MACE-MPA-0 (machine-learned potential) run on ErRbTe2 in R-3m finished: elastic tensor component C44 = 15.04 GPa, ν_VRH = 0.250, v_L (polycrystal) = 2.893 km/s, transverse elastic wave velocity in the polycrystal = 1.671 km/s, Debye characteristic temperature from elastic data = 165.0 K
r2SCAN meta-GGA run on SrC6 in R-3m finished: density of states within about 0.2 eV of the Fermi energy = 0.221 states/eV per atom